DFT results

Ba2RuN3 in Cmce | DFT (r2SCAN) | nearest neighbours (Ru–N): 1.86 Å | nearest neighbours (Ba–N): 2.73 Å